| Crystal | Symmetry | Theory | Remark | Energy of mixing from WMo2CrC4 and TiMo2CrC4 in the Pmm2 structure [meV/atom] |
|---|---|---|---|---|
| TiWMo4Cr2C8 | Fmm2 | r²SCAN | doubtful: it includes the strain energy of another functional's geometry | 7.404 |